{"formula": "La3Ni7Cu2(100) surface", "sg": "C2/m", "case": "12.3 Å thick film", "xc": "HISS", "density of states N(E) averaged over approximately EF ± 0.2 eV [states/eV per atom]": 0.400}
{"formula": "RhPt4Al5", "sg": "P4/m", "xc": "r²SCAN", "density of states N(E) averaged over approximately EF ± 0.2 eV [states/eV per atom]": 0.322}
{"formula": "Ti3FeIr2", "sg": "P4/mmm", "xc": "HSE12", "density of states N(E) averaged over approximately EF ± 0.2 eV [states/eV per atom]": 0.298}
{"formula": "Nb4W3(0001) surface", "sg": "R-3m", "case": "19.4 Å thick film", "xc": "GGA-PBEsol", "remark": "doubtful", "density of states N(E) averaged over approximately EF ± 0.2 eV [states/eV per atom]": 0.697}
{"formula": "Pd2Au2Bi(100) surface", "sg": "P4/mbm", "case": "14.5 Å thick film", "xc": "MVS", "density of states N(E) averaged over approximately EF ± 0.2 eV [states/eV per atom]": 0.399}
{"formula": "LiMgPdSn(110) surface", "sg": "F-43m", "case": "6.8 Å thick film", "xc": "r²SCAN+rVV10", "density of states N(E) averaged over approximately EF ± 0.2 eV [states/eV per atom]": 0.383}
{"formula": "Y4AgAl3(110) surface", "sg": "P4/mmm", "case": "5.0 Å thick film", "xc": "HSE", "density of states N(E) averaged over approximately EF ± 0.2 eV [states/eV per atom]": 0.712}
{"formula": "InAu2SnBi", "sg": "C2/m", "xc": "HSE", "density of states N(E) averaged over approximately EF ± 0.2 eV [states/eV per atom]": 0.362}
{"formula": "Sc2Pd2Sn", "sg": "R-3m", "case": "(0001) surface, 9.8 Å film", "xc": "r²SCAN+SOC", "density of states N(E) averaged over approximately EF ± 0.2 eV [states/eV per atom]": 0.724}
{"formula": "MgIrP(100) surface", "sg": "Pnma", "case": "6.4 Å thick film", "xc": "GGA-PBEsol", "density of states N(E) averaged over approximately EF ± 0.2 eV [states/eV per atom]": 0.494}
{"formula": "SrPdAuAs2", "sg": "P4/nmm", "xc": "vdW-DF3-opt1", "density of states N(E) averaged over approximately EF ± 0.2 eV [states/eV per atom]": 0.309}
{"formula": "ScIrGa2", "case": "(110) film, film thickness ~8 Å, plane indexed on the ordered lattice", "xc": "DFT-LDA", "density of states N(E) averaged over approximately EF ± 0.2 eV [states/eV per atom]": 0.600}
{"formula": "VPd", "sg": "P4/nmm", "case": "(001) surface, 5.9 Å film", "xc": "GGA-PBEsol", "remark": "doubtful", "density of states N(E) averaged over approximately EF ± 0.2 eV [states/eV per atom]": 1.413}
{"formula": "MgPd3P", "sg": "P21/m", "xc": "r²SCAN", "density of states N(E) averaged over approximately EF ± 0.2 eV [states/eV per atom]": 0.397}
{"formula": "V3Te2", "sg": "I4/mmm", "case": "sheet, 2 layers thick", "xc": "r²SCAN+D3(BJ)", "density of states N(E) averaged over approximately EF ± 0.2 eV [states/eV per atom]": 0.705}
{"formula": "LiPdH(110) surface", "sg": "P4/mmm", "case": "21.4 Å thick film", "xc": "r²SCAN-L", "density of states N(E) averaged over approximately EF ± 0.2 eV [states/eV per atom]": 0.137}